Calculated properties

three-pulse thermal ALD process for Mo3Si with MoI4 first, Si2Cl6 second and H2 third on Si-terminated Mo3Si(110), doses: 10 Pa for 2 s then 100 Pa for 10 s then 100 Pa for 10 s, with 5 s purges by a mean-field microkinetic model on r2SCAN+rVV10//rev-vdW-DF2 (worse than guessing on published processes) (remark: this model missed its lab check; growth from the precursor alone may be false; no growth of Mo3Si; that may be false, as this functional puts deposition too far uphill) → net Mo deposition per ALD cycle at 100 °C 0.055 atoms/nm², net Si deposition per ALD cycle at 100 °C 0.033 atoms/nm²
thermal ALD of Mo on Mo(321) from MoF6, then B2H6, doses: 10 Pa for 2 s then 100 Pa for 10 s, with 5 s purges by a mean-field microkinetic model on rev-vdW-DF2 (worse than guessing on published processes) (remark: this model missed its lab check; every site acts as a step edge in the model; saturation is unsure, as dense layers rebuild the surface; by-products leave only because the model's crowding weakens their binding; self-limited growth) → net Mo deposition per ALD cycle at 100 °C 0.33 atoms/nm², net Mo deposition per ALD cycle at 200 °C 0.91 atoms/nm², net Mo deposition per ALD cycle at 300 °C 10 atoms/nm², net Mo deposition per ALD cycle at 400 °C 14 atoms/nm²